Computed values

When a tetragonal KAgO (110)/orthorhombic Ta3N5 (001) stack is calculated with r2SCAN+rVV10, the work of separation (WoS) is 1.68 J/m², the shortest interatomic distance across the interface is 2.11 Å and the interface dipole barrier is -3.03 eV. When Ag (111) on Li3PO4 (110) (lithiophosphate type) is calculated with r2SCAN+rVV10 (remark: this method failed a lab check: a work of adhesion's change between two substrates), the interfacial cleavage energy is 0.400 J/m², the W_adh (upper limit 2 × metal surface energy) is 0.399 J/m² and the contact angle is 133 degrees.